Computed values

Formula, Space group, System, Functional, CBM effective mass [m0]
CeO4Sn, "P4/nmm, No. 129", 2 + 2 superlattice, LAK, 0.35